Simulation summary

DFT-PBEsol predicts that Ag substituting for Mg in MgLaSn (space group P63/mmc) (1 in 12) has a density of states within about 0.4 eV of the Fermi level of 0.533 states/eV per atom.
DFT (LDA) gives P substituting for S (site 1 of 4) in Nb2MoVS8 (space group Imm2) (1 in 16) a density of states within about 0.4 eV of the Fermi level of 0.625 states/eV per atom.